{"compound": "Sr2Pd4GeAs3", "space_group": "P-4m2, No. 115", "system": "neutral missing Sr atom (VSr), 30-site supercell", "method": "r2SCAN+rVV10", "density of states within about 0.4 eV of the Fermi level [states/eV per atom]": 0.507}
{"compound": "Ba3Rh2BiO9", "space_group": "P-3m1, No. 164", "system": "neutral O self-interstitial (O_i), 30-site supercell", "method": "r²SCAN", "net spin moment of the cell [μB]": 5.938, "largest spin moment on one atom [μB]": 0.814}
{"compound": "SrPd4Si", "space_group": "Pmma", "system": "Ba substituting for Sr, 1 in 4", "method": "HSE06", "substitution energy [eV]": 0.31}
{"compound": "RbK2ReO4", "space_group": "I-4, No. 82", "method": "MACE-MPA-0 (machine-learned potential)", "shear modulus (Hill average) [GPa]": 10.78, "Young's modulus (Hill average) [GPa]": 28.61, "elastic constant C11 [GPa]": 65.74, "elastic constant C12 [GPa]": 16.67, "elastic constant C13 [GPa]": 18.48, "elastic constant C33 [GPa]": 28.37}
{"compound": "Ti4RuCoCu2", "space_group": "P4mm, No. 99", "method": "HISS", "theoretical band gap [eV]": 0.00}
{"compound": "ordered In0.5Ga0.5Se", "space_group": "P4/mmm, No. 123", "method": "r²SCAN", "density of states within about 0.4 eV of the Fermi level [states/eV per atom]": 0.355}
{"compound": "TaRu3Si2", "space_group": "P4/mmm, No. 123", "method": "HISS", "theoretical band gap [eV]": 0.00}
{"compound": "CrSi", "space_group": "P4/nmm, No. 129", "method": "HSE06", "density of states within about 0.4 eV of the Fermi level [states/eV per atom]": 0.279}